- w-aluminum nitride, S substituting for N neighboring Li substituting for Al, charge +1, spin 1, about Cs symmetry, nucleus: Al with 4 N at 1.86 to 1.93 Å, 1.93 Å from the atom with the most spin, mean of 2 alike: r2SCAN on HSE06 geometries ²⁷Al nuclear quadrupole coupling constant (NQCC) 7.15 MHz, integrated spin magnetization in the atom's Voronoi volume 0.002 electrons
- sapphire (aluminium oxide), Al vacancy neighboring Zn substituting for Al, charge -2, spin 1, about C1 symmetry, nucleus: Al with 6 O at 1.83 to 1.99 Å, 1.92 Å from the atom with the most spin: HSE06 hybrid DFT ²⁷Al nuclear quadrupole coupling constant (NQCC) 3.21 MHz, quadrupolar asymmetry parameter ηQ 0.46, integrated spin magnetization in the atom's Voronoi volume -0.006 electrons, s contribution to the site's PAW-sphere spin magnetisation -0.003 electrons, PAW-sphere p spin population of the atom -0.004 electrons, d contribution to the site's PAW-sphere spin magnetisation -0.001 electrons